Computed values

With r²SCAN, we obtain for interstitial H next to interstitial N in monoclinic HfO2 [P21/c] (net spin 1 μB at charge +3 and 0 μB at charge +2, in a metastable form at charge +2) (remark: the pair isn't bound at some charges; the host also self-traps holes; from an extrapolated curve; such barriers missed their lab check, and real ones can be far lower) a classical hole trapping barrier from configuration-coordinate potential energy curves, defect charge +2 before capture of 0.09 eV and a Marcus hole-capture barrier, q = +2 of 0.09 eV.
With r2SCAN-D4//ωB97X-D3(BJ), we obtain for electron-attachment-induced OH loss from gas-phase RhCl₂(OH) giving RhCl₂⁻ (remark: not checked against measurements; a ground state's spin is unsure) a thermochemical threshold E_th(0 K) of -0.75 eV.
With optB88-vdW//rev-vdW-DF2, we obtain for the splitting of surface-bound Rh(CH₃C(CH₂)CH₃)Cl₂ into RhCl₂ and CH₃C(CH₂)CH₃ adsorbates on the aluminum/rhodium-terminated (110) face of RhAl (remark: this method puts whole depositions too far uphill) a reaction energy with each species adsorbed separately of -0.15 eV.
With PBEsol + a Boltzmann size-effect model, we obtain for CdPd [P4/mmm] (Fuchs–Sondheimer p = 0, no grain-boundary scattering, averaged over orientations) (remark: not checked against measurements; its bulk resistivity comes from a calculation that missed its lab check) a resistivity at 295 K for a film thickness of 5 nm of 14.5 μΩ-cm, a resistivity at 295 K for a film thickness of 10 nm of 9.41 μΩ-cm, a resistivity at 295 K for a film thickness of 20 nm of 6.54 μΩ-cm and a resistivity at 295 K for a film thickness of 50 nm of 4.64 μΩ-cm.
Calculations on the reaction Ru(PhEt)(Et-chd) → C16H21Ru* + H* (by C-H scission; Ru(PhEt)(Et-chd) = (1-ethyl-1,4-cyclohexadiene)(ethylbenzene)ruthenium) on clean (111) facet of Pt (surface cell area 1.07 nm²) with optB88-vdW//r2SCAN+rVV10 (remark: not checked against measurements; its electronic state is in doubt) yield a reaction energy from the separated reactants to the adsorbed products, with the surface annealed of -2.79 eV.
With B2GP-PLYP-D3(BJ)//ωB97X-D3(BJ), we obtain for the gas-phase dissociation GeMe3(OtBu) → GeMe2(OtBu) + CH3 (remark: not checked against measurements) a BDE(0 K) of 3.33 eV.
With a collision-limit estimate on r2SCAN-D4//PBE0-D3(BJ), we obtain for the gas-phase reaction BMe2(NMe2) → BMe2 + NMe2 (remark: not checked against measurements) a log10 of an upper bound on the high-pressure rate constant in s⁻¹ at 200 °C of -32.3, a log10 of an upper bound on the high-pressure rate constant in s⁻¹ at 300 °C of -23.2 and a log10 of an upper bound on the high-pressure rate constant in s⁻¹ at 400 °C of -16.7.
Calculations on an isolated system of one neutral sodium atom and one neutral technetium atom (lowest-lying state found, classical elastic scattering, repulsive part of the interaction, vs. relative kinetic energy) with scalar-relativistic PBE0 (remark: not checked against measurements) yield a momentum-transfer cross section at 100 eV of 3.42 Å², a momentum-transfer cross section at 300 eV of 1.94 Å², a momentum-transfer cross section at 1000 eV of 0.959 Å² and a momentum-transfer cross section at 3000 eV of 0.452 Å².
Calculations on monoclinic (P21/c) Hf0.5Zr0.5O2 with Y on 3.12% of the cation sites and Ta on 3.12% of the cation sites (stress-free, one quasi-random Hf15Zr15YTaO64 cell) with r2SCAN+rVV10 yield a monoclinic angle β of 99.1 ° and a cell volume per cation of 34.69 Å^3.
Calculations on a surface Ga atom (bonded to 3 N and F; 1.8 Å below the surface's top heavy atom; one of 6 alike) of F/GaN(0001) at θ = 0.75 F per surface Ga with r2SCAN ΔSCF on r2SCAN+rVV10 geometries (remark: its lab check passed, but had no case like this; the slab has an unscreened polarization field) yield a core-hole screening contribution to the Ga 2p3/2 BE shift relative to the substrate signal of 0.44 eV.
With ωB97M-V//PBE0-D3(BJ) in PySCF, we obtain for the gas-phase reaction GaMe2(nPr) → GaMe2 + nPr (remark: not checked against measurements) an enthalpy of bond dissociation at 298 K of 301.6 kJ mol⁻¹.
With r²SCAN, we obtain for a Zn atom (bonded to 4 O; 2.47 Å from the defect) at interstitial H (charge +1; as a hydroxyl; nearest metals Zn at 2.5 Å, In at 2.6 Å, Zn at 2.6 Å, In at 2.8 Å and In at 3.0 Å) in low-density a-InGaZnO₄ (ρ = 4.75 g/cm³) (remark: such values missed their lab check; a learned potential made the glass) a C_Q(⁶⁷Zn) of -23.5 MHz and a η_Q of 0.51.